Simulation summary

r²SCAN+rVV10 predicts that LiSr2YTe4 [P2/m] has an electron mass (along b) of 0.25 m_e, an electron mass (along [101]) of 0.30 m_e and an electron mass (along [10−1]) of 3.9 m_e.
DFT (r2SCAN) gives Sr2AgAu3Zn4 [P-4m2] a states at the Fermi level of 0.41 per eV per atom.